Computed values

Task: estimate the r2SCAN result for orthorhombic Cu₂GeSe₃ (copper germanium selenide) in No. 25.
Answer: net magnetization 0.00 μB per atom

Task: estimate the PBE result for monoclinic SrCO₃ (strontium carbonate) in No. 11.
Answer: net magnetization 0.00 μB per atom

Q: What does r2SCAN+rVV10 give for Tl2Zr5Se8Br6 in P-3?
A: The net magnetization is 0.00 μB per atom.

Q: What does HSE06 give for hexagonal Ag₂Pd₃O₄ in No. 191?
A: The net magnetization is 0.00 μB per atom.

Q: What does r2SCAN give for tetragonal RaAgO₂ in No. 123?
A: The net magnetization is 0.00 μB per atom.

Q: What does r2SCAN+U give for trigonal LiCrVF₆ in No. 150 (remark: the magnetic order is undecided)?
A: The net magnetization is 0.67 μB per atom.

Q: What does r2SCAN give for rhombohedral TbBO₃ (terbium borate) in No. 167 (remark: 4f moments left out)?
A: The net magnetization is 0.00 μB per atom.

Q: What does r2SCAN give for orthorhombic PdBe₃B₂ in No. 44?
A: The net magnetization is 0.00 μB per atom.

Task: estimate the r2SCAN+U result for orthorhombic Mn₂FeF₆ in No. 65.
Answer: net magnetization 0.11 μB per atom

Q: What does r2SCAN give for hexagonal Ni₃Pd₃In₂Si in No. 189?
A: The net magnetization is 0.00 μB per atom.

Q: What does r2SCAN+U give for cubic CsMn₂F₆ in No. 227?
A: The net magnetization is 1.00 μB per atom.

Task: estimate the r2SCAN+rVV10 result for Rb2CoSe2F in P-3m1.
Answer: net magnetization 0.00 μB per atom

Task: estimate the PBE result for monoclinic Y₄AsP₂ in No. 15.
Answer: net magnetization 0.00 μB per atom

Q: What does PBE give for cubic LiPd₂Tl in No. 225?
A: The net magnetization is 0.00 μB per atom.

Q: What does r2SCAN give for orthorhombic CaAlO(BO₃) in No. 37?
A: The net magnetization is 0.00 μB per atom.

Q: What does r2SCAN+U give for rhombohedral MnO (manganous oxide) in No. 160?
A: The net magnetization is 0.00 μB per atom.

Q: What does r2SCAN give for AcSCl in R-3m?
A: The net magnetization is 0.00 μB per atom.

Q: What does PBE give for orthorhombic WOsB in No. 62?
A: The net magnetization is 0.00 μB per atom.

Q: What does r2SCANh give for rhombohedral K₃Na(NO₃)₄ in No. 146?
A: The net magnetization is 0.00 μB per atom.

Task: estimate the HSEsol result for zinc-blende cadmium(II) sulfide in No. 216.
Answer: net magnetization 0.00 μB per atom

Q: What does PBE give for RbAuO2 in Cmcm?
A: The net magnetization is 0.00 μB per atom.

Q: What does HSE06 give for tetragonal LiBaTeF in No. 129?
A: The net magnetization is 0.00 μB per atom.

Q: What does r2SCAN give for B33 ZrNi in Cmcm?
A: The net magnetization is 0.00 μB per atom.

Task: estimate the r2SCAN result for monoclinic GeSi₂O₆ in No. 5.
Answer: net magnetization 0.00 μB per atom